compound  system  method  remark  result
amorphous SiO₂ with 4.1×10¹⁴ OH/cm²  butylsilane adsorbed, 1.45 nm² cell, gas at 10 Pa  transition-state theory on rev-vdW-DF2//r2SCAN+rVV10  not checked against measurements; one patch of a glass that a learned potential made; the slab has a lower form  log10 of the equilibrium fractional coverage by the intact molecule at 250 °C, ignoring reactions -7.5
the reaction RuO4* → RuO3* + O* on Ru(0001) precovered with 5.9 NH per nm²  1.02 nm² cell  harmonic transition-state theory on RPBE//rev-vdW-DF2  an adsorbed state may be short-lived; may be too fast, as any rise to the separated fragments isn't counted  lg(k_fwd/s⁻¹) at 200 °C 12.4; lg(k_fwd/s⁻¹) at 300 °C 12.5; lg(k_fwd/s⁻¹) at 400 °C 12.5